NiAlGe (space group F-43m), Zn substituting for Ni, 1 in 8 by r²SCAN → energy of substitution 1.44 eV
monoclinic Nb2Ni7 (001) (space group C2/m, No. 12), thickness t = 17.6 Å by r²SCAN → surface energy 2.59 J m⁻²